Compound  Symmetry  Functional  K_0 [GPa]
cuprostibite (Cu2Sb)  -  PBEsol  110
tetragonal Y4Pd3Ga16  No. 123  r²SCAN  91
monoclinic Y3Te2Se2  No. 12  r2SCAN+rVV10  50
monoclinic BaMn2Fe4O11  No. 9  r2SCAN+U  167